DFT results

| Formula | Space group | Method | Result |
|---|---|---|---|
| BaHg(SCN)4 | I-4 | r²SCAN | high-frequency dielectric constant 3.53; lowest Γ-point optical vibrational wavenumber 14 cm-1; highest Γ-point phonon frequency including LO–TO splitting 2151 cm-1 |
| monoclinic LiAl$_2$Se$_3$I | Cm, No. 8 | r²SCAN | high-frequency dielectric constant 4.59 |
| monoclinic cupric fluoride | P2$_1$/c, No. 14 | PBEsol+U | high-frequency dielectric constant 2.89; lowest optical phonon frequency 64 cm-1; highest Γ-point phonon frequency including LO–TO splitting 584 cm-1; total width Δω of the hyperbolic spectral ranges 277 cm-1; wavenumber of the lowest infrared-active vibration 127 cm-1 |
| cubic Ra$_2$ZnF$_6$ | Fm$\bar{3}$m, No. 225 | r²SCAN | high-frequency dielectric constant 2.53; lowest Γ-point optical vibrational wavenumber 50 cm-1; highest Γ-point phonon frequency including LO–TO splitting 452 cm-1 |